First-principles data

We ran HSE06 ΔSCF on r2SCAN+rVV10 geometries on a surface N atom (bonded to H and Si, and to Ti of the adsorbate; donating an H bond to N; 0.1 Å above the adsorbate-free surface's top heavy atom) beside the adsorbed product of the step N-H* + Ti(NMe2)4 → N-Ti(NMe2)3* + HNMe2 on β-Si3N4(0001) with 6.0 NH2 and 6.0 NH per nm² (coverage 0.67 per nm²) (remark: its lab check passed, but had no case like this; the product may have lower forms) and found that its E_B(N 1s) (adsorbate-free surface E_vac = 0, calibrated to one experimental line) is 400.58 eV and its N 1s chemical shift referenced to the substrate's own N 1s line is 0.14 eV.